* single Zn adatom on Si(100)-(2×1), with one OH and one H on each dimer, and every OH on the same side of the row: transition-state theory on r2SCAN+rVV10 (remark: this method missed its lab check on barriers; the adatom is only metastable, as it can react with the surface) hop frequency per pathway in the easiest direction at 25 °C 1.7e+09 s⁻¹, hop frequency per pathway in the easiest direction at 100 °C 9.4e+09 s⁻¹, hop frequency per pathway in the easiest direction at 250 °C 6.7e+10 s⁻¹, hop frequency per pathway in the easiest direction at 400 °C 2e+11 s⁻¹
* a single Al adatom on Au(100): transition-state theory on PBEsol with r2SCAN+rVV10's prefactor (remark: the same calculation in r2SCAN+rVV10 missed its lab check on barriers) hop frequency per pathway in the easiest direction at 25 °C 0.0031 s⁻¹, hop frequency per pathway in the easiest direction at 100 °C 3.7 s⁻¹, hop frequency per pathway in the easiest direction at 250 °C 12000 s⁻¹, hop frequency per pathway in the easiest direction at 400 °C 1.1e+06 s⁻¹
* single V atom adsorbed on Hf(0001): transition-state theory on PBEsol (remark: the same calculation in r2SCAN+rVV10 missed its lab check on barriers; only a scale, as the barrier is under 3 kT) hop frequency per pathway in the easiest direction at 25 °C 1e+12 s⁻¹, hop frequency per pathway in the easiest direction at 100 °C 1.1e+12 s⁻¹, hop frequency per pathway in the easiest direction at 250 °C 1.3e+12 s⁻¹, hop frequency per pathway in the easiest direction at 400 °C 1.4e+12 s⁻¹
* Au/Cu(100) (single adatom, 3% biaxial tensile strain): transition-state theory on PBEsol with r2SCAN+rVV10's prefactor (remark: not checked against measurements) hop frequency per pathway in the easiest direction at 25 °C 8.0 s⁻¹, hop frequency per pathway in the easiest direction at 100 °C 1600 s⁻¹, hop frequency per pathway in the easiest direction at 250 °C 650000 s⁻¹, hop frequency per pathway in the easiest direction at 400 °C 1.8e+07 s⁻¹
* single F atom adsorbed on Rh(100): transition-state theory on r2SCAN+rVV10 (remark: this method missed its lab check on barriers; the program warned about an electronic state) hop frequency per pathway in the easiest direction at 25 °C 2.3e+10 s⁻¹, hop frequency per pathway in the easiest direction at 100 °C 7.2e+10 s⁻¹, hop frequency per pathway in the easiest direction at 250 °C 2.6e+11 s⁻¹
* a single Al adatom on bare GaAs(110): transition-state theory on r2SCAN+rVV10 (remark: this method missed its lab check on barriers) hop frequency per pathway in the easiest direction at 25 °C 7.6e+08 s⁻¹, hop frequency per pathway in the easiest direction at 100 °C 4.1e+09 s⁻¹, hop frequency per pathway in the easiest direction at 250 °C 2.8e+10 s⁻¹, hop frequency per pathway in the easiest direction at 400 °C 8.1e+10 s⁻¹
* single Ge atom adsorbed on Ni(100): transition-state theory on RPBE (remark: the same calculation in r2SCAN+rVV10 missed its lab check on barriers) hop frequency per pathway in the easiest direction at 25 °C 20 s⁻¹, hop frequency per pathway in the easiest direction at 100 °C 3700 s⁻¹, hop frequency per pathway in the easiest direction at 250 °C 1.4e+06 s⁻¹, hop frequency per pathway in the easiest direction at 400 °C 3.7e+07 s⁻¹
* one Pd atom adsorbed on a monolayer of h-BN: transition-state theory on HSE06//r2SCAN+rVV10 with r2SCAN+rVV10's prefactor (remark: the same calculation in r2SCAN+rVV10 missed its lab check on barriers; only a scale, as the barrier is under 3 kT) hop frequency per pathway in the easiest direction at 400 °C 1.1e+11 s⁻¹
* Zr adatom on bare MgO(100): transition-state theory on rev-vdW-DF2 with r2SCAN+rVV10's prefactor (remark: the same calculation in r2SCAN+rVV10 missed its lab check on barriers; functionals disagree on its spin) hop frequency per pathway in the easiest direction at 25 °C 17 s⁻¹, hop frequency per pathway in the easiest direction at 100 °C 2900 s⁻¹, hop frequency per pathway in the easiest direction at 250 °C 1e+06 s⁻¹, hop frequency per pathway in the easiest direction at 400 °C 2.6e+07 s⁻¹
* a single Mn adatom on Re(0001): transition-state theory on RPBE with r2SCAN+rVV10's prefactor (remark: the same calculation in r2SCAN+rVV10 missed its lab check on barriers) hop frequency per pathway in the easiest direction at 25 °C 5e+10 s⁻¹
* isolated Cr atom on pristine Pnma-NiSi(010) (b < a, c): transition-state theory on RPBE with r2SCAN+rVV10's prefactor (remark: the same calculation in r2SCAN+rVV10 missed its lab check on barriers; the adatom is metastable, as it's lower once it enters or rearranges the surface; the thin slab distorts; the surface is metastable, as it has a lower form) hop frequency per pathway in the easiest direction at 25 °C 0.035 s⁻¹, hop frequency per pathway in the easiest direction at 100 °C 25 s⁻¹, hop frequency per pathway in the easiest direction at 250 °C 45000 s⁻¹, hop frequency per pathway in the easiest direction at 400 °C 2.9e+06 s⁻¹
* single F adatom on bare CoSi2(111), ending in a Si-Co-Si trilayer: transition-state theory on r2SCAN+rVV10 (remark: this method missed its lab check on barriers) hop frequency per pathway in the easiest direction at 25 °C 9.4e-10 s⁻¹, hop frequency per pathway in the easiest direction at 100 °C 2.2e-05 s⁻¹, hop frequency per pathway in the easiest direction at 250 °C 2.0 s⁻¹, hop frequency per pathway in the easiest direction at 400 °C 1200 s⁻¹
* a single Na adatom on bare α-quartz SiO2(0001), closed by siloxane bridges: transition-state theory on rev-vdW-DF2 (remark: the same calculation in r2SCAN+rVV10 missed its lab check on barriers; the search for paths was incomplete; a saddle lies slightly off the traced path; the prefactor is assumed, and may be tenfold off) hop frequency per pathway in the easiest direction at 25 °C 2.3e+10 s⁻¹, hop frequency per pathway in the easiest direction at 100 °C 8.8e+10 s⁻¹, hop frequency per pathway in the easiest direction at 250 °C 4.5e+11 s⁻¹
* single Cl adatom on the bare W termination of WC(0001): transition-state theory on rev-vdW-DF2 with r2SCAN+rVV10's prefactor (remark: the same calculation in r2SCAN+rVV10 missed its lab check on barriers) hop frequency per pathway in the easiest direction at 25 °C 160 s⁻¹, hop frequency per pathway in the easiest direction at 100 °C 22000 s⁻¹, hop frequency per pathway in the easiest direction at 250 °C 6.2e+06 s⁻¹, hop frequency per pathway in the easiest direction at 400 °C 1.4e+08 s⁻¹
* single Rh adatom on a MoSe2 monolayer: transition-state theory on r2SCAN+rVV10 (remark: this method missed its lab check on barriers) hop frequency per pathway in the easiest direction at 25 °C 0.044 s⁻¹, hop frequency per pathway in the easiest direction at 100 °C 33 s⁻¹, hop frequency per pathway in the easiest direction at 250 °C 63000 s⁻¹, hop frequency per pathway in the easiest direction at 400 °C 4.2e+06 s⁻¹
* individual hafnium adatom on the surface of monolayer 1T-HfS2: transition-state theory on rev-vdW-DF2 with r2SCAN+rVV10's prefactor (remark: the same calculation in r2SCAN+rVV10 missed its lab check on barriers) hop frequency per pathway in the easiest direction at 25 °C 0.19 s⁻¹, hop frequency per pathway in the easiest direction at 100 °C 89 s⁻¹, hop frequency per pathway in the easiest direction at 250 °C 98000 s⁻¹, hop frequency per pathway in the easiest direction at 400 °C 4.8e+06 s⁻¹